Computed values

With r2SCAN meta-GGA, we obtain for the (001) surface of KFeB3As (I4/mmm) an E_surf of 0.99 J m⁻². With r2SCAN meta-GGA, we obtain for the Co2 Pd13 Ti5 (100) surface (C2/m) an E_surf of 1.83 J m⁻². With r2SCAN meta-GGA, we obtain for the Fe6 Ga1 Ti5 (001) surface (Cmmm) (nonmagnetic calculation) an E_surf of 3.02 J m⁻². Calculations on the (100) surface of RbK2P (Fm-3m) with r2SCAN meta-GGA (remark: may be polar) yield an E_surf of 0.53 J m⁻². With r2SCAN meta-GGA, we obtain for the Cr1 Si2 (311) surface (Fddd) (nonmagnetic calculation) an E_surf of 1.95 J m⁻². With r2SCAN meta-GGA, we obtain for the B1 Co2 Fe1 (111) surface (Pnma) an E_surf of 2.69 J m⁻². Calculations on the Cs1 F1 Mo1 O3 (101) surface (I-42m) with r2SCAN+rVV10 yield an E_surf of 0.44 J m⁻². Calculations on the Co2 Li1 Pd2 Sc1 Sn2 (113) surface (P4mm) with r2SCAN meta-GGA yield an E_surf of 1.38 J m⁻². With r2SCAN+rVV10, we obtain for the N1 O2 (10-1) surface (P-1) an E_surf of 0.19 J m⁻². With r2SCAN meta-GGA, we obtain for the Al1 Co4 Mo1 Ti2 (112) surface (P4/mmm) an E_surf of 2.50 J m⁻². With r2SCAN meta-GGA, we obtain for the As1 Ru1 Ta1 (100) surface (Pnma) an E_surf of 1.51 J m⁻². Calculations on the Al1 O4 P1 (10-1) surface (P2) with r2SCAN meta-GGA yield an E_surf of 0.72 J m⁻². Calculations on the Ca1 S4 Y2 (021) surface (Cmmm) with r2SCAN+rVV10 yield an E_surf of 0.63 J m⁻². Calculations on the Cu8 F32 K5 Tb1 (101) surface (P422) with r2SCAN meta-GGA (remark: may be polar) yield an E_surf of 0.30 J m⁻². With r2SCAN meta-GGA, we obtain for the (001) surface of Li2Cu5AsCl (P4/nmm) an E_surf of 0.20 J m⁻². Calculations on the ordered Mg0.25Zn0.75O (10-1) surface (Cm) with r2SCAN meta-GGA yield an E_surf of 1.22 J m⁻². With r2SCAN+rVV10, we obtain for the (130) surface of BiTaCl8 (C2/c) (remark: perhaps lowered by a distortion) an E_surf of 0.07 J m⁻². Calculations on the (001) surface of FeCoSi (C2/m) with r2SCAN meta-GGA yield an E_surf of 2.33 J m⁻². Calculations on the Al10 Co3 Fe7 (106) surface (P2/m) with r2SCAN meta-GGA yield an E_surf of 2.15 J m⁻². Calculations on the Gd1 O8 Pr5 (01-13) surface (P3m1) with r2SCAN meta-GGA (remark: may be polar) yield an E_surf of 0.83 J m⁻². Calculations on the (01-15) surface of ZnInSbTe (R3m) with r2SCAN+rVV10 (remark: may be polar) yield an E_surf of 0.62 J m⁻². With r2SCAN meta-GGA, we obtain for the Hf2 Ni9 Zr1 (10-11) surface (P6_3/mmc) (nonmagnetic calculation) an E_surf of 2.35 J m⁻². Calculations on the (41-50) surface of V3Tc3MnRu (R-3m) with r2SCAN+rVV10 yield an E_surf of 3.51 J m⁻². Calculations on the (110) surface of HfMn7Co16Si8 (Fm-3m) with r2SCAN meta-GGA yield an E_surf of 2.35 J m⁻².